Calculated properties

Crystal & Symmetry & Case & Theory & Remark & Result \\
\hline
Ti₂CSi MAX phase & - & Ga-on-Si substitution, 25% Ga doping & AM05 & - & electronic DOS in a window of about ±0.4 eV centered on the Fermi energy 0.367 states/eV per atom \\
Rh₅Sc₂P₂ & P4/mmm & - & MGGAC & - & electronic DOS in a window of about ±0.4 eV centered on the Fermi energy 0.496 states/eV per atom \\
WNbTaSi₆ & Fmm2 & neutral Si vacancy (next to 3 Nb, 5 Si, 1 Ta and 1 W), 27 atoms per supercell & DFT (PBEsol) & - & electronic DOS in a window of about ±0.4 eV centered on the Fermi energy 0.394 states/eV per atom \\
MoZrTi₂Te₈ & P2/m & - & r2SCAN+rVV10 & not the ground state & electronic DOS in a window of about ±0.4 eV centered on the Fermi energy 0.376 states/eV per atom; DOS spin polarization near EF 22.19 %; highest spin moment of any atom 1.891 μB \\
LuAg4 & C2/m & neutral Lu-on-Ag antisite, 30-atom cell & DFT (PBEsol) & - & electronic DOS in a window of about ±0.4 eV centered on the Fermi energy 0.318 states/eV per atom \\
Zn8AlGa & C2/m & - & DFT (PBEsol) & - & electronic DOS in a window of about ±0.4 eV centered on the Fermi energy 0.294 states/eV per atom; highest Γ-point phonon frequency of the simulation cell 314.4 cm-1 \\
Ir₃Mn & P-6m2 & Mo-on-Mn substitution, 1 out of 9 & DFT (PBEsol) & - & electronic DOS in a window of about ±0.4 eV centered on the Fermi energy 0.921 states/eV per atom \\
Mo₆W₅Ta & Immm & - & HSE12 & - & electronic DOS in a window of about ±0.4 eV centered on the Fermi energy 0.336 states/eV per atom \\
Ga₃In₂NiY₃ & P31m & Cd-on-Ga substitution, 1 out of 9 & r2SCAN+SOC & - & electronic DOS in a window of about ±0.4 eV centered on the Fermi energy 0.357 states/eV per atom \\
Nb₄O₅ & P4₂/nmc & W-on-Nb substitution, 1 out of 16 & DFT (PBEsol) & - & electronic DOS in a window of about ±0.4 eV centered on the Fermi energy 0.285 states/eV per atom \\
Co₅Rh₃Ir₂ & P3m1 & - & hybrid DFT (HSE06) & doubtful: the cell isn't fully relaxed & electronic DOS in a window of about ±0.4 eV centered on the Fermi energy 0.462 states/eV per atom; DOS spin polarization near EF -6.45 %; highest spin moment of any atom 2.392 μB \\
TiPtSe3Te & P3m1 & In substituting for Pt, 1 in 4 & DFT-LDA & - & electronic DOS in a window of about ±0.4 eV centered on the Fermi energy 0.512 states/eV per atom \\